How well do first-principles methods describe PuNbO4 (C2/c)?

Density
- calculated, r2SCAN+U: 8.37 g/cm³
- calculated, HSE: 8.42 g/cm³
- calculated, r²SCAN: 8.45 g/cm³
- expt.: 8.29 g/cm³ (monoclinic)